DFT results

## amorphous HfO2 surface with an OH density of 6.7 nm⁻², reaction O-H* + Hf(MeCp)2Me(OMe) → O-Hf(MeCp)2(OMe)* + CH4 (Hf(MeCp)2Me(OMe) = methoxo(methyl)bis(methylcyclopentadienyl)hafnium), 1.19 nm² surface unit cell
r²SCAN+rVV10 results
remark: one patch of a glass that a learned potential made
d_TS(H–C) of the bond formed in the reaction: 1.48 angstrom
d_TS(Hf–O) of the bond formed in the reaction: 2.13 angstrom
d_TS(O–H) of the bond cleaved in the reaction: 1.14 angstrom
d_TS(Hf–C) of the bond cleaved in the reaction: 2.67 angstrom
lower bound on the saddle-point imaginary frequency: 825 1/cm

## OH- and NH-terminated β-Si3N4(0001) (6.0 OH/nm², 6.0 NH/nm²), reaction O-H* + Mo(cht)(CO)3 → O-Mo(CO)3(cht·H)* (Mo(cht)(CO)3 = tricarbonyl(cycloheptatriene)molybdenum), 1.50 nm² surface unit cell
r²SCAN+rVV10 results
remark: the slab has a lower form
d_TS(H–C) of the bond formed in the reaction: 1.41 angstrom
d_TS(Mo–O) of the bond formed in the reaction: 2.31 angstrom
d_TS(O–H) of the bond cleaved in the reaction: 1.23 angstrom
lower bound on the saddle-point imaginary frequency: 1173 1/cm

## hydroxylated β-Ga2O3(010) surface (5.8 terminal OH nm⁻², 5.8 bridging OH nm⁻²), reaction O-GaEt2* + H2O → O-GaEt(OH)* + C2H6 (co-reactant's ligand exchange; following O-H* + GaEt3 → O-GaEt2* + C2H6; the grafted Ga is bonded to one O and one OH of the surface), surface cell area 1.37 nm²
r²SCAN+rVV10 results
d(H–C) at the TS (bond formed): 1.40 angstrom
d(Ga–O) at the TS (bond formed): 2.90 angstrom
d(O–H) at the TS (bond cleaved): 1.27 angstrom
d(Ga–C) at the TS (bond cleaved): 2.18 angstrom
lower bound on the imaginary mode frequency at the first-order saddle point: 1102 1/cm

## AlN(10-10) with NH2 on every surface Al and H on every surface N, one per atom, reaction N-H* + N-AlEt2* → (N)2AlEt* + C2H6 (later ligand exchange; following N-H* + AlEt3 → N-AlEt2* + C2H6; the grafted Al is bonded to one N and one NH2 of the surface), surface cell area 0.93 nm²
r²SCAN+rVV10 results
d(H–C) at the TS (bond formed): 1.39 angstrom
d(N–H) at the TS (bond cleaved): 1.38 angstrom
d(Al–C) at the TS (bond cleaved): 2.23 angstrom
lower bound on the imaginary mode frequency at the first-order saddle point: 1247 1/cm

## amorphous SiO2 surface with an OH density of 4.1 nm⁻², reaction O-H* + AlEt3 → O-AlEt2* + C2H6 (AlEt3 = triethylaluminium), 1.45 nm² surface unit cell
r²SCAN+rVV10 results
remark: one patch of a glass that a learned potential made; the slab has a lower form
d_TS(H–C) of the bond formed in the reaction: 1.54 angstrom
d_TS(Al–O) of the bond formed in the reaction: 2.93 angstrom
d_TS(O–H) of the bond cleaved in the reaction: 1.13 angstrom
d_TS(Al–C) of the bond cleaved in the reaction: 2.09 angstrom
lower bound on the saddle-point imaginary frequency: 464 1/cm
ΔE_ZPE of the transition state with respect to the isolated reactants: -0.02 eV

## amorphous Al2O3 (OH density 7.2 nm⁻²) bearing the surface product of Mo(C6H6)2 → Mo(C6H6)* + C6H6, reaction Mo(C6H6)* + H2 → MoH(C6H6·H)*, 1.11 nm² surface unit cell
r²SCAN+rVV10 results
remark: one patch of a glass that a learned potential made; the precursor's own reaction is doubtful; the slab has a lower form
d_TS(H–C) of the bond formed in the reaction: 1.14 angstrom
d_TS(Mo–H) of the bond formed in the reaction: 1.75 angstrom
transition-state distance of the cleaved H-H bond: 2.55 angstrom
lower bound on the saddle-point imaginary frequency: 338 1/cm

## Ir(111), with a quarter layer of O in fcc hollows (2×2), reaction Pt(MeCp)Me3 → C9H15Pt* + H* (dissociative adsorption), 1.02 nm² cell
r²SCAN+rVV10 results
d(H–C) at the TS (bond cleaved): 1.57 angstrom
lower bound on the imaginary mode frequency at the first-order saddle point: 865 1/cm

## H-terminated Si(100)-(2×1), one H per surface dimer atom, reaction Si-H* + Ru(cymene)(chd) → Si-Ru(chd)(cymene·H)* (Ru(cymene)(chd) = (1,3-cyclohexadiene)(p-cymene)ruthenium), 1.18 nm² surface unit cell
r²SCAN+rVV10 results
d_TS(H–C) of the bond formed in the reaction: 1.44 angstrom
d_TS(Ru–Si) of the bond formed in the reaction: 2.47 angstrom
d_TS(Si–H) of the bond cleaved in the reaction: 2.81 angstrom
lower bound on the saddle-point imaginary frequency: 541 1/cm

## hydroxylated cubic bixbyite In2O3(111) with 3.4 bridging OH groups per nm², reaction O-InMe2* + H2O → O-InMe(OH)* + CH4 (co-reactant's ligand exchange; following O-H* + InMe3 → O-InMe2* + CH4; the grafted In is bonded to one O and one OH of the surface), surface cell area 1.78 nm²
r²SCAN+rVV10 results
d(H–C) at the TS (bond formed): 1.41 angstrom
d(In–O) at the TS (bond formed): 2.43 angstrom
d(O–H) at the TS (bond cleaved): 1.24 angstrom
d(In–C) at the TS (bond cleaved): 2.43 angstrom
lower bound on the imaginary mode frequency at the first-order saddle point: 1204 1/cm

## uncovered Ru(0001) surface, reaction Me* + H* → CH4 (ligand's removal by adsorbed hydrogen; following CH4 → Me* + H*), surface cell area 1.01 nm²
r²SCAN+rVV10 results
d(H–C) at the TS (bond formed): 1.55 angstrom
TS bond length r(H–Ru), shortest of 3 bonds broken in the reaction: 2.25 angstrom
TS bond length r(H–Ru), longest of 3 bonds broken in the reaction: 3.77 angstrom
TS bond length r(C–Ru), shortest of 3 bonds broken in the reaction: 2.27 angstrom
TS bond length r(C–Ru), longest of 3 bonds broken in the reaction: 3.61 angstrom
lower bound on the imaginary mode frequency at the first-order saddle point: 1007 1/cm

## GaN(10-10) with NH2 on every surface Ga and H on every surface N, one per atom, reaction N-H* + N-GaMe2* → (N)2GaMe* + CH4 (later ligand exchange; following N-H* + GaMe3 → N-GaMe2* + CH4; the grafted Ga is bonded to one N and one NH2 of the surface), surface cell area 0.99 nm²
r²SCAN+rVV10 results
d(H–C) at the TS (bond formed): 1.41 angstrom
d(N–H) at the TS (bond cleaved): 1.35 angstrom
d(Ga–C) at the TS (bond cleaved): 2.35 angstrom
lower bound on the imaginary mode frequency at the first-order saddle point: 1291 1/cm

## TiN(111) capped by 1 ML O in the next-layer N positions, with one in three O bearing H, reaction O-H* + Ru(EtCp)2 → O-Ru(EtCp)* + EtCpH (Ru(EtCp)2 = bis(ethylcyclopentadienyl)ruthenium), 0.93 nm² surface unit cell
r²SCAN+rVV10 results
remark: crowded by its periodic images; the saddle covers only part of the step
d_TS(H–C) of the bond formed in the reaction: 1.09 angstrom
d_TS(Ru–O) of the bond formed in the reaction: 2.83 angstrom
d_TS(O–H) of the bond cleaved in the reaction: 3.20 angstrom
smallest of the 5 scissile ruthenium–carbon bond distances at the transition state: 2.17 angstrom
longest ruthenium–carbon distance in the transition state among the 5 such bonds broken in the reaction: 3.10 angstrom
lower bound on the saddle-point imaginary frequency: 99 1/cm